[DFT-HSE06] alpha-GeTe (R3m), Rh on Ge's site (remark: this charge state isn't settled): nearest-neighbor Rh-Ge distance (charge state -3) = 2.42 Å, displacement of Rh from the lattice site in charge state -3 = 2.93 Å